Calculated properties

* bare Cu(111), ordered monolayer of the alcohol C18H38O (R-OH → RO* + ½ H2, R = octadecyl), 5.21 molecules per nm², 2 per cell: r2SCAN+rVV10 on rev-vdW-DF2 geometries (remark: not checked against measurements) reaction energy per molecule (from the uncoated surface and the gas, negative if favourable) -1.79 eV, work function of the uncoated surface 4.95 eV
* bare m-HfO2(-111) surface, ordered monolayer of the phosphonic acid C6H6F9O3P (R-PO(OH)2 → RPO3H* + H*, R = 1H,1H,2H,2H-perfluorohexyl, H* on a surface anion), 3.44 molecules per nm², 3 per cell: rev-vdW-DF2 (remark: not checked against measurements) reaction energy per molecule (from the uncoated surface and the gas, negative if favourable) -3.58 eV, reaction energy per area (from the uncoated surface and the gas, negative if favourable) -12.3 eV/nm²